Computed values

Calculations on pentakis(dimethylamido)tantalum adsorbed on a full inhibitor layer of butanethiol (bound by BuSH → C4H9S* + ½ H2; 6.1 per nm²), less one molecule per cell, on bare (111) face of copper (1.48 nm² cell) with r2SCAN+rVV10 yield a shortest distance from the molecule's Ta to an inhibitor's H of 3.33 Å, a height of the precursor's Ta above the undisturbed layer's top heavy atom of 3.7 Å and a net Bader charge of the adsorbed molecule of 0.01 e.